GGA-PBEsol gives Hf_Ca in CaMg₂Au₂ (I4/mmm, No. 139) (substituted fraction x = 1/5) a N(E) within ~0.4 eV of E_F of 0.469 states/eV per atom. PET-OMat-S (machine-learned potential) gives neutral Seᵢ in Ta₃MoS₆Se₂ (Imm2, No. 44) (24-atom supercell, elemental reference states) (remark: doubtful: it includes the strain energy of another functional's geometry) a formation enthalpy of 2.54 eV.